Q: What does PET-OMat-S (machine-learned potential) give for MgCd2ZnS4 (Cm)?
A: The Hill-averaged shear modulus G<sub>H</sub> is 20.81 GPa, the E<sub>Hill</sub> is 55.58 GPa, the VRH Poisson's ratio is 0.335, the longitudinal sound speed in the polycrystalline material is 4.668 km/s, the isotropic aggregate V<sub>S</sub> is 2.324 km/s and the Debye temperature derived from elastic moduli is 269.7 K.

Task: estimate the PBE+rVV10L result for a sheet of ZrTiS2Se2 (+2% uniaxial strain in its plane, at right angles to a shortest lattice vector, other dimensions held).
Answer: work function φ 5.47 eV